PBEsol gives W substituting for Sc (next to 7 Cu, 6 Sc and 1 Zn) in Sc6Cu5Zn (Cmmm) (1 in 18) a near-Fermi-level density of states (DOS, window half-width ≈ 0.4 eV) of 0.891 states/eV per atom.

WC predicts that a neutral Si-site vacancy (V_Si) (next to 3 C and 1 Ge) in ordered Ge2.5Si2.5C (P3m1) (calculated in a cell of 36 atoms) (remark: doubtful: the moment doesn't fit the electron count, so bands are partly filled on this k-mesh) has a net magnetic moment of the simulation cell (spin only) of 1.25 μB and a largest atomic spin magnetic moment of 0.199 μB.

HSE06 predicts that a Mg2In7(0001) slab (P-31m) (7.3 Å thick) (remark: doubtful: it includes the strain energy of another functional's geometry) has a specific surface energy of 0.49 J m-2.

r2SCAN+rVV10+SOC predicts that Cd substituting for Si in Y5Si3 (P63/mcm) (8.33% Cd) has a near-Fermi-level density of states (DOS, window half-width ≈ 0.4 eV) of 0.629 states/eV per atom.

PBEsol gives YCu2Si2 (Fmmm) a calculated band-gap energy of 0.00 eV.

HSE06 gives VNiGa (P-6m2) a calculated band-gap energy of 0.00 eV.

AM05 gives Sn-site Bi (Bi_Sn) in SnSeTe (Pnma) (substituted fraction x = 1/8) a near-Fermi-level density of states (DOS, window half-width ≈ 0.4 eV) of 0.297 states/eV per atom.

PBEsol predicts that a HgAsP(11-20) slab (R3m) (3.5 Å thick) has a ⟨dNN⟩ of 2.442 angstrom, a film thickness measured between the outermost atomic centers of 1.675 angstrom and a shortest interatomic distance of 2.191 angstrom.